Calculated properties

oxygen on Zr(0001) at +2% strain | the mean of r2SCAN and BEEF-vdW (remark: may be unconverged) | work-function change Δφ at 1/4 monolayer: -0.18 eV
a Σ5(210) grain boundary in Ir with P in hole 1 and B in hole 2, in a 2-fold cell | r²SCAN | segregation energy per defect: -1.70 eV | specific grain-boundary energy: -0.0251 J m⁻² | GB expansion e_GB: 0.757 Å | specific grain boundary resistance: 0.6894 fΩ m²
Σ5(210) Rh GB with C_i at site 1 | PET-MAD (a learned potential) | segregation energy per defect: -0.319 eV | specific grain-boundary energy: 1.05 J m⁻² | GB expansion e_GB: 0.542 Å
a Σ13(320) grain boundary in Mo | r2SCAN (VASP, on a learned potential's structure, coarse mesh) | specific grain-boundary energy: 1.90 J m⁻²
Ru (101̄4) GB + S interstitial (site #1) | PET-MAD (a learned potential, grain ang: 18, relaxed ang: 13) | segregation energy per defect: -1.70 eV | GB expansion e_GB: 0.552 Å
Sb-doped a-Ti₀.₅₀(Si,Ge)0.50/Si₀.₅Ge₀.₅ contact (wide sample 3, dopant on Si site 1 in plane 5, coordination: 3 Ge + 1 Si) | a tunnelling model on r2SCAN (VASP, relaxed) | log10 of the specific contact resistivity in Ω·cm²: -9.33
S hop along Si2+–O–Si4+ (Si(001)/SiO₂ interface, model B, crossing 21, θ(Si–O–Si) = 150°, ε = -1.5%) | PET-MAD (a learned potential) | E_final − E_initial for the jump: 0.244 eV | diffusion barrier: 0.839 eV
sample 3 of the contact of amorphous Zr₀.₅₀Si₀.₅₀ on silicon with Si replaced by B at plane 2, site 1 (4 Si neighbours) | r2SCAN (VASP, relaxed, k points: 4) | segregation energy relative to the bulk: -0.656 eV | electron SBH shift: 0.342 eV | V_doped − V_undoped: -12.7 Å³
monolayer Re/W(110) surface with adsorbed oxygen | BEEF-vdW (Quantum ESPRESSO) | adsorption energy of atomic oxygen at 1/4 monolayer coverage: -3.35 eV | energy of adsorption of additional oxygen from 1/4 up to 1/2 monolayer coverage: -3.11 eV | E_ads(O) from 1/2 to 1 ML: -2.59 eV | work-function change Δφ at 1/4 monolayer: 0.33 eV | perpendicular O vibrational frequency at 1/4 ML: 484 cm-1
B for Si in plane 1 (site 2, with 1 Ti and 4 Si as neighbours) at a contact of amorphous Ti0.33Si0.67 on Si, sample 3 | r2SCAN (our DFT code, on VASP's structure) | segregation energy relative to the bulk: -0.447 eV | electron SBH shift: -0.019 eV
Li hopping along O-Si⁴⁺-O at a Si(001)/SiO2 interface, model A (around 12: Si-O-Si 136° and 139°) | PET-MAD (a learned potential) | E_final − E_initial for the jump: -3.80 eV | diffusion barrier: 0 eV
compound H₃Si–OH | OrbMol (a learned potential, on PBE0 structures) | dissociation energy of the Si–O bond: 5.238 eV | reaction energy ΔE_r with CF•: -2.207 eV